Calculated properties

Calculations on orthorhombic La3AlSn2 (Pnma) with DFT-r2SCAN yield an average La Bader charge of 1.25 e, an average Al Bader charge of -0.03 e and an average Sn Bader charge of -1.86 e.
With r²SCAN+rVV10, we obtain for rhombohedral KTmSe2 (R-3m) a mean K Bader volume of 21.0 Å3, a mean Tm Bader volume of 15.2 Å3 and a mean Se Bader volume of 37.1 Å3.
With r²SCAN+rVV10, we obtain for YCuS2 (R-3m) a theoretical minimum vertical gap between the valence and conduction bands of 2.52 eV.
Calculations on monoclinic Ba2CuWO6 (C2) with r²SCAN+U yield a mean Ba Bader volume of 22.4 Å3, a mean Cu Bader volume of 9.0 Å3, a mean W Bader volume of 8.4 Å3 and a mean O Bader volume of 13.0 Å3.